Calculated properties

Task: estimate the r2SCAN result for a complex of a gallium atom occupying a tin lattice site and a nitrogen atom occupying an oxygen lattice site in cassiterite (O2Sn).
Answer: metastable (2+/1+) thermodynamic transition level above the valence band edge 0.75 eV, metastable (1+/0) thermodynamic transition level above the valence band edge 0.80 eV and metastable (0/1-) thermodynamic transition level above the valence band edge 0.31 eV